{"formula": "monoclinic hafnium dioxide", "sg": "#14", "case": "lanthanum-barium pair (La_Hf–Ba_Hf)", "xc": "r²SCAN", "lowest energy found relative to the nearest pair (charge -3, 4.54 Å apart) [eV]": 0.07}